{"compound": "C", "space_group": "Fd-3m", "system": "Zn on C's site, charge 0, spin 1, about C2v symmetry, nucleus: C with 4 C at 1.49 to 1.56 Å, 1.49 Å from the atom with the most spin, mean of 4 alike", "method": "DD-PBE0 on HSE06 geometries", "isotropic ¹³C hyperfine coupling a [MHz]": -7.04, "axial ¹³C hyperfine coupling b (A∥ = a + 2b) [MHz]": 1.15, "net spin on the atom (in its Voronoi cell) [electrons]": 0.007}
{"compound": "4H-carborundum", "system": "Pt dopant on a Si site (Pt_{Si}), 4H polytype, charge +1, spin 1/2, on the hexagonal site of Si, about Cs symmetry, nucleus: C with 3 Si at 1.88 to 1.91 Å and 1 Pt at 2.01 Å, 2.01 Å from the atom with the most spin, mean of 2 alike", "method": "HSE06", "isotropic ¹³C hyperfine coupling a [MHz]": 3.86, "axial ¹³C hyperfine coupling b (A∥ = a + 2b) [MHz]": 8.05, "net spin on the atom (in its Voronoi cell) [electrons]": 0.076, "net s spin on the atom (in its PAW sphere) [electrons]": 0.002, "net p spin on the atom (in its PAW sphere) [electrons]": 0.035}